Calculated properties

1. (100) tetragonal Co4Zn surface (space group I4/m, no. 87), film 8.3 angstroms in thickness: PBEsol+DMFT highest long-lived on-site d-electron moment in the paramagnetic (PM) phase 1.590 μ_B, maximum instantaneous local moment of a d shell 1.856 μ_B, QP mass enhancement 3.482
2. tetragonal Nb2CrRuN2 (space group P4mm, no. 99): PBEsol+DMFT highest long-lived on-site d-electron moment in the paramagnetic (PM) phase 1.012 μ_B, maximum instantaneous local moment of a d shell 2.223 μ_B, QP mass enhancement 1.695
3. tetragonal Mg3BN3 (space group P4/mmm, no. 123), iron at the boron position (Fe_{B}), 1/8 substitution: PBEsol+DMFT highest long-lived on-site d-electron moment in the paramagnetic (PM) phase 2.766 μ_B, maximum instantaneous local moment of a d shell 2.894 μ_B
4. NiZn2O4 (space group Imma): PBEsol+DMFT highest long-lived on-site d-electron moment in the paramagnetic (PM) phase 0.289 μ_B, maximum instantaneous local moment of a d shell 1.228 μ_B
5. hexagonal Cr5BSi3 (space group P6_3/mcm, no. 193): PBEsol+DMFT highest long-lived on-site d-electron moment in the paramagnetic (PM) phase 0.445 μ_B, maximum instantaneous local moment of a d shell 1.913 μ_B
6. Ni2GeO4 (space group Fd-3m), Pd substituting for Ni, 1 in 8: PBEsol+DMFT highest long-lived on-site d-electron moment in the paramagnetic (PM) phase 1.878 μ_B, maximum instantaneous local moment of a d shell 1.911 μ_B
7. Fe6Co (space group R-3m): PBEsol+DMFT highest long-lived on-site d-electron moment in the paramagnetic (PM) phase 1.907 μ_B, maximum instantaneous local moment of a d shell 2.401 μ_B
8. monoclinic Mn3Rh2Se8 (space group C2/m, no. 12): PBEsol+DMFT (remark: not the ground state) highest long-lived on-site d-electron moment in the paramagnetic (PM) phase 4.408 μ_B, maximum instantaneous local moment of a d shell 4.462 μ_B
9. Hf3FeRh2 (space group P4/mmm): PBEsol+DMFT highest long-lived on-site d-electron moment in the paramagnetic (PM) phase 0.629 μ_B, maximum instantaneous local moment of a d shell 1.764 μ_B
10. tetragonal Sc4FeIn3 (space group P4/mmm, no. 123): PBEsol+DMFT highest long-lived on-site d-electron moment in the paramagnetic (PM) phase 0.629 μ_B, maximum instantaneous local moment of a d shell 1.813 μ_B, QP mass enhancement 1.273
11. B20 RuGe (space group P2_13, no. 198), manganese at the ruthenium position (Mn_{Ru}), 1/16 substitution: PBEsol+DMFT highest long-lived on-site d-electron moment in the paramagnetic (PM) phase 4.056 μ_B, maximum instantaneous local moment of a d shell 4.194 μ_B
12. D019 WCo3 (space group P6_3/mmc, no. 194), magnesium at the cobalt position (Mg_{Co}), 1/18 substitution: PBEsol+DMFT highest long-lived on-site d-electron moment in the paramagnetic (PM) phase 0.255 μ_B, maximum instantaneous local moment of a d shell 1.472 μ_B
13. orthorhombic HfNiP (space group Pnma, no. 62): PBEsol+DMFT highest long-lived on-site d-electron moment in the paramagnetic (PM) phase 0.029 μ_B, maximum instantaneous local moment of a d shell 0.988 μ_B, QP mass enhancement 1.090
14. PdPbF6 (space group R-3m), (11-20) surface, 3.7 Å film: PBEsol+DMFT highest long-lived on-site d-electron moment in the paramagnetic (PM) phase 0.057 μ_B, maximum instantaneous local moment of a d shell 1.013 μ_B
15. monoclinic BaCuCoF6 (space group C2, no. 5): PBEsol+DMFT highest long-lived on-site d-electron moment in the paramagnetic (PM) phase 2.927 μ_B, maximum instantaneous local moment of a d shell 2.939 μ_B
16. tetragonal RuPtO4 (space group I4_1md, no. 109), neutral ruthenium monovacancy (V_{Ru}), 24-atom supercell: PBEsol+DMFT highest long-lived on-site d-electron moment in the paramagnetic (PM) phase 1.699 μ_B, maximum instantaneous local moment of a d shell 2.241 μ_B
17. hexagonal CoNi3 (space group P-6m2, no. 187), neutral nickel monovacancy (V_{Ni}) (next to 12 Ni), 36-atom supercell: PBEsol+DMFT highest long-lived on-site d-electron moment in the paramagnetic (PM) phase 1.019 μ_B, maximum instantaneous local moment of a d shell 1.685 μ_B
18. tetragonal PtPd2Tl (space group P4/mmm, no. 123): PBEsol+DMFT highest long-lived on-site d-electron moment in the paramagnetic (PM) phase 0.036 μ_B, maximum instantaneous local moment of a d shell 0.713 μ_B, QP mass enhancement 1.036
19. BaRu2O6 (space group Pbam), (010) surface, 10.1 Å film: PBEsol+DMFT highest long-lived on-site d-electron moment in the paramagnetic (PM) phase 0.998 μ_B, maximum instantaneous local moment of a d shell 1.888 μ_B, QP mass enhancement 1.952
20. PdBr2 (space group P42/mnm), Se substituting for Br, 12.5% Se: PBEsol+DMFT highest long-lived on-site d-electron moment in the paramagnetic (PM) phase 0.190 μ_B, maximum instantaneous local moment of a d shell 0.984 μ_B
21. cubic NbFeIrAl (space group F-43m, no. 216), neutral iridium-on-niobium antisite defect (Ir_{Nb}), 32-atom supercell: PBEsol+DMFT highest long-lived on-site d-electron moment in the paramagnetic (PM) phase 1.605 μ_B, maximum instantaneous local moment of a d shell 2.138 μ_B
22. Hf2Rh (space group Fd-3m), Nb substituting for Hf (6-fold site), 1 in 16: PBEsol+DMFT highest long-lived on-site d-electron moment in the paramagnetic (PM) phase 0.221 μ_B, maximum instantaneous local moment of a d shell 1.749 μ_B
23. tetragonal Cu6MnWSe8 (space group P-4m2, no. 115), neutral selenium monovacancy (V_{Se}) (next to 3 Cu and 1 Mn), 32-atom supercell: PBEsol+DMFT highest long-lived on-site d-electron moment in the paramagnetic (PM) phase 4.711 μ_B, maximum instantaneous local moment of a d shell 4.743 μ_B
24. Zr2CrZn (space group P4/mmm), Ni substituting for Cr, 1 in 8: PBEsol+DMFT highest long-lived on-site d-electron moment in the paramagnetic (PM) phase 2.734 μ_B, maximum instantaneous local moment of a d shell 3.204 μ_B
25. (100) tetragonal DyRuAsO surface (space group P4/nmm, no. 129), film 4.0 angstroms in thickness: PBEsol+DMFT highest long-lived on-site d-electron moment in the paramagnetic (PM) phase 0.167 μ_B, maximum instantaneous local moment of a d shell 1.512 μ_B
26. tetragonal Ta4FeP (space group P4/mcc, no. 124), platinum at the iron position (Pt_{Fe}), 1/4 substitution: PBEsol+DMFT highest long-lived on-site d-electron moment in the paramagnetic (PM) phase 0.213 μ_B, maximum instantaneous local moment of a d shell 1.740 μ_B
27. Fe5PtPd4 (space group P4/mmm): PBEsol+DMFT highest long-lived on-site d-electron moment in the paramagnetic (PM) phase 2.725 μ_B, maximum instantaneous local moment of a d shell 2.886 μ_B
28. AlB2-type MnB2 (space group P6/mmm, no. 191), arsenic at the manganese position (As_{Mn}), 1/8 substitution: PBEsol+DMFT (remark: not the ground state) highest long-lived on-site d-electron moment in the paramagnetic (PM) phase 2.582 μ_B, maximum instantaneous local moment of a d shell 3.037 μ_B
29. tetragonal VO (space group P4/nmm, no. 129), neutral interstitial hydrogen (H_{i}), 32-atom supercell: PBEsol+DMFT (remark: doubtful: the cells may differ in a second way, such as a distortion that only some of them made, so their differences needn't come from the stated change) highest long-lived on-site d-electron moment in the paramagnetic (PM) phase 0.698 μ_B, maximum instantaneous local moment of a d shell 1.820 μ_B
30. cubic Fe3Ge (space group Pm-3m, no. 221): PBEsol+DMFT highest long-lived on-site d-electron moment in the paramagnetic (PM) phase 1.498 μ_B, maximum instantaneous local moment of a d shell 2.175 μ_B
31. tetragonal Sr2Ru2O7 (space group I4_1/amd, no. 141), nitrogen at the oxygen position (N_{O}) (next to 4 Sr), 1/28 substitution: PBEsol+DMFT highest long-lived on-site d-electron moment in the paramagnetic (PM) phase 1.719 μ_B, maximum instantaneous local moment of a d shell 2.266 μ_B
32. cubic perovskite SrFeO3 (space group Pm-3m), Nb substituting for Sr, 1 in 8: PBEsol+DMFT highest long-lived on-site d-electron moment in the paramagnetic (PM) phase 4.188 μ_B, maximum instantaneous local moment of a d shell 4.290 μ_B